DFT results

Q: What does DD-RSH-CAM give for Se_P in monoclinic K2NaInP2 (space group C2/c) (1 in 8) (remark: doubtful)?
A: The total magnetic moment per cell is 0.500 μ_B and the max. atomic spin moment ms is 0.104 μ_B.

Q: What does r2SCAN+rVV10 give for Cr_B in zinc-blende BP (space group F-43m) (1 in 27)?
A: The total magnetic moment per cell is 3 μ_B and the max. atomic spin moment ms is 2.427 μ_B.

Task: estimate the PBEsol result for v_Ga× (site 6 of 7) in monoclinic Ga7P4As3 (space group Cm) (42-atom cell) (remark: doubtful: the moment doesn't fit the electron count, so bands are partly filled on this k-mesh).
Answer: total magnetic moment per cell 0.609 μ_B and max. atomic spin moment ms 0.120 μ_B

Task: estimate the DD-r2SCANH result for Cl_S (next to 2 Ba, 3 K and 1 Th) in monoclinic K2BaThS4 (space group P2/m) (1 in 16) (remark: doubtful).
Answer: total magnetic moment per cell 0.000 μ_B and max. atomic spin moment ms 0.000 μ_B

Task: estimate the rVV10 result for v_In× (site 2 of 4) in trigonal In4Ga2Se5S (space group P3m1) (36-atom cell) (remark: doubtful: the moment doesn't fit the electron count, so bands are partly filled on this k-mesh).
Answer: total magnetic moment per cell 0.556 μ_B and max. atomic spin moment ms 0.121 μ_B

Task: estimate the r²SCAN result for Zr substituting for Sc in LiSc2RuO6 (space group P21/c) (1 in 8) (remark: not the ground state).
Answer: total magnetic moment per cell 11 μ_B and max. atomic spin moment ms 1.726 μ_B

Q: What does PBEsol give for Zn_Ga (site 1 of 2) in triclinic MnGa2S3Te (space group P1) (1 in 10)?
A: The total magnetic moment per cell is 24 μ_B and the max. atomic spin moment ms is 4.023 μ_B.

Task: estimate the PBEsol result for Pb_In (site 1 of 2) in monoclinic InVO4 (space group C2/m) (1 in 4).
Answer: total magnetic moment per cell 0.996 μ_B and max. atomic spin moment ms 0.261 μ_B

Task: estimate the mTASK result for Mn_Mg in ilmenite-type MgGeO3 (space group R-3) (1 in 8).
Answer: total magnetic moment per cell 5 μ_B and max. atomic spin moment ms 4.648 μ_B

Task: estimate the r2SCAN+D3(BJ)-ATM result for Pt substituting for Cu in CuPS3 (space group P42/mnm) (12.5% Pt).
Answer: total magnetic moment per cell 1 μ_B and max. atomic spin moment ms 0.341 μ_B

Q: What does r²SCAN give for Ce_Nb in palmierite-type Ba3Nb2O8 (1 in 4)?
A: The total magnetic moment per cell is 1 μ_B and the max. atomic spin moment ms is 0.236 μ_B.

Q: What does PBEsol give for Cs_Ba in orthorhombic Ba2Sc2O5 (space group Pbam) (1 in 8) (remark: doubtful: the moment doesn't fit the electron count, so bands are partly filled on this k-mesh)?
A: The total magnetic moment per cell is 0.778 μ_B and the max. atomic spin moment ms is 0.155 μ_B.

Task: estimate the GAM result for Na_Hf in tetragonal SrHfO3 (12.5% Na).
Answer: total magnetic moment per cell 3 μ_B and max. atomic spin moment ms 0.317 μ_B

Task: estimate the SCAN+rVV10 result for Mn_Mo (4-fold site) in beta′-MoO3 (space group P2_1/c) (1 in 8).
Answer: total magnetic moment per cell 1 μ_B and max. atomic spin moment ms 0.885 μ_B

Q: What does PBEsol give for Co_Pd in rhombohedral Sc4Pd2AuIn (space group R-3m) (1 in 8) (remark: doubtful)?
A: The total magnetic moment per cell is 0.052 μ_B.

Q: What does PBEsol give for a neutral Ba vacancy in BaCuCrTe3 (space group P21/m) (24-atom cell) (remark: doubtful: the moment doesn't fit the electron count, so bands are partly filled on this k-mesh)?
A: The total magnetic moment per cell is 11.12 μ_B and the max. atomic spin moment ms is 3.058 μ_B.